{"compound": "gas-phase reaction GaMeCl2 → GaMeCl + Cl", "method": "PBE0-D3(BJ)", "d(Ga-Cl) to the leaving ligand in the reactant [Å]": 2.130, "total Wiberg-Mayer bond order to the leaving ligand": 0.98, "inverse compliance constant of the breaking bond [N/m]": 240, "Bader charge of the leaving ligand in the reactant [e]": -0.59, "vertical electronic dissociation energy (unrelaxed fragments) [kJ/mol]": 433}
{"compound": "bare TiN(100)", "system": "HfI4 adsorbed, 1.16 nm² cell", "method": "transition-state theory on r²SCAN+rVV10", "remark": "not checked against measurements", "kB T² d ln k_des/dT for molecular desorption at 250 °C [eV]": 3.81, "log10 of the attempt frequency for molecular desorption in s⁻¹ at 250 °C": 18.5, "decadic logarithm of the molecular desorption rate constant in s⁻¹ at 150 °C": -26.9, "decadic logarithm of the molecular desorption rate constant in s⁻¹ at 250 °C": -18.2, "decadic logarithm of the molecular desorption rate constant in s⁻¹ at 350 °C": -12.3, "decadic logarithm of the molecular desorption rate constant in s⁻¹ at 450 °C": -8.1}
{"compound": "IGZO", "space_group": "P2/m", "system": "Ir_{Ga}, ordered cations, spin moment of 1 μB in the +1 charge state and 2 μB in the 0 charge state", "method": "HSE06 + one-dimensional multiphonon theory", "remark": "other routes probably dominate; depends on where the coupling is taken; such values missed their lab check badly, and real capture can be far faster", "direct nonradiative multiphonon hole capture cross section at room temperature, initial charge state 0 [cm²]": 2.1e-19, "direct nonradiative multiphonon hole capture cross section at T = 150 K, initial charge state 0 [cm²]": 6.9e-20, "direct nonradiative multiphonon hole capture cross section at T = 450 K, initial charge state 0 [cm²]": 6.9e-19, "hole capture coefficient Cp at room temperature by direct multiphonon capture, initial charge state 0 [cm³/s]": 1.7e-12, "activation energy of the hole capture cross section near 300 K for charge state 0 [eV]": 0.07}
{"compound": "gaseous Sn(SiH3)4⁺", "system": "doublet, cation of: tetrakis(silyl)tin", "method": "ωB97X-D3(BJ)", "minimum center–ligand bond length r(Sn–Si) [Å]": 2.542, "longest Sn–Si distance from the central atom to a ligand [Å]": 2.638, "smallest ∠(Si–Sn–Si) [°]": 72, "maximum Si-Sn-Si angle [°]": 127}